Calculated properties

amorphous InGaZnO<sub>4</sub> with a surface OH density of 6.9 nm⁻², band of the wag of CH2 bonded to C and O (mixed with the umbrella of CH3 bonded to C; 3 modes per cell) at the reacting site after the step O-H* + Si(OEt)4 → O-Si(OEt)3* + EtOH, cell area 1.2 nm² by DFT-PBEsol (remark: such values missed their lab check in r2SCAN+rVV10; one small patch, and a learned potential made the glass; the product may have lower forms) -> mean harmonic wavenumber weighted by IR intensity 1345 cm-1